Calculated properties

elementary step Si2H6(ads) + I(ads) → SiH3SiH2(ads) + HI(ads) on Si-terminated Mo3Si(110) at a precoverage of 5.9 I nm⁻², 1.35 nm² of surface per periodic cell | rev-vdW-DF2 (remark: the barrier may be too high, as the path starts above the reactants' lowest state; the layer rearranges into a higher form than its reference, and a lower one may exist) | silicon-hydrogen distance in the activated complex (bond being broken) 2.06 Å | H-I separation at the saddle point for the nascent bond 1.90 Å | magnitude of the imaginary vibrational wavenumber at the saddle point, slab kept rigid 515 cm⁻¹ | net atomic Bader charges summed over the adsorbate in the transition state -0.43 e | ΔZPE‡ (forward) -0.11 eV
decomposition of surface-bound SiH4 to surface-bound SiH3 and H on Ru(0001) with 11.8 coadsorbed F atoms per nm², 1.02 nm² of surface per periodic cell | rev-vdW-DF2 (remark: the barrier may be too high, as the path starts above the reactants' lowest state; the layer rearranges into a higher form than its reference, and a lower one may exist; a lower path, on which other bonds change too, may exist; the barrier may be too low, as DFT didn't follow the whole path) | silicon-hydrogen distance in the activated complex (bond being broken) 2.08 Å | magnitude of the imaginary vibrational wavenumber at the saddle point, slab kept rigid 300 cm⁻¹ | net atomic Bader charges summed over the adsorbate in the transition state 0.31 e | ΔZPE‡ (forward) -0.07 eV
bond scission in SiHF3* yielding SiF3* + H* on Si-terminated HfSi(210) (axes chosen so that b < c < a) | rev-vdW-DF2 | silicon-hydrogen distance in the activated complex (bond being broken) 1.99 Å | magnitude of the imaginary vibrational wavenumber at the saddle point, slab kept rigid 557 cm⁻¹ | net atomic Bader charges summed over the adsorbate in the transition state -0.97 e | ΔZPE‡ (forward) -0.09 eV
bond scission SiH2Cl2* → SiHCl2* + H* on Ru/Si-terminated CsCl-structure RuSi(110) bearing 3.1 coadsorbed PF3 per nm², 0.97 nm² of surface per periodic cell | rev-vdW-DF2 | silicon-hydrogen distance in the activated complex (bond being broken) 3.15 Å | magnitude of the imaginary vibrational wavenumber at the saddle point, slab kept rigid 442 cm⁻¹ | net atomic Bader charges summed over the adsorbate in the transition state -0.25 e | ΔZPE‡ (forward) -0.06 eV
reaction SiH2Cl2* → SiHCl2* + H* on Si-terminated MnP-type RhSi(011) (axes b < a < c) precovered with 4.4 PF3 per nm², 1.58 nm² of surface per periodic cell | rev-vdW-DF2 | silicon-hydrogen distance in the activated complex (bond being broken) 1.63 Å | magnitude of the imaginary vibrational wavenumber at the saddle point, slab kept rigid 53 cm⁻¹ | net atomic Bader charges summed over the adsorbate in the transition state 0.05 e | ΔZPE‡ (forward) -0.02 eV
loss of one H atom from adsorbed SiH3I to the Co/Si-terminated CoSi2(110) surface, leaving SiH2I* and H* | rev-vdW-DF2 (remark: it probably has a faster way to split) | silicon-hydrogen distance in the activated complex (bond being broken) 2.16 Å | magnitude of the imaginary vibrational wavenumber at the saddle point, slab kept rigid 396 cm⁻¹ | net atomic Bader charges summed over the adsorbate in the transition state -0.11 e | ΔZPE‡ (forward) -0.05 eV
the reaction SiH3N(CH3)2* → SiH2N(CH3)2* + H* on Si-terminated IrSi(011) (axes b < a < c) precovered with 19.1 Ir per nm², 1.57 nm² cell | rev-vdW-DF2 (remark: the saddle is mainly another motion than the bond's breaking) | silicon-hydrogen distance in the activated complex (bond being broken) 1.52 Å | magnitude of the imaginary vibrational wavenumber at the saddle point, slab kept rigid 63 cm⁻¹ | net atomic Bader charges summed over the adsorbate in the transition state 0.25 e | ΔZPE‡ (forward) -0.03 eV
SiHCl3* → SiCl3* + H* on F-precovered, Si-terminated tetragonal MoSi2(112) (14.5 F/nm²), 1.24 nm² of surface per periodic cell | rev-vdW-DF2 (remark: the layer has a lower arrangement that the search missed; the surface itself rearranges; the layer rearranges into a higher form than its reference, and a lower one may exist; may include a further rebuilding of the surface) | silicon-hydrogen distance in the activated complex (bond being broken) 2.03 Å | magnitude of the imaginary vibrational wavenumber at the saddle point, slab kept rigid 701 cm⁻¹ | net atomic Bader charges summed over the adsorbate in the transition state -0.19 e | ΔZPE‡ (forward) -0.08 eV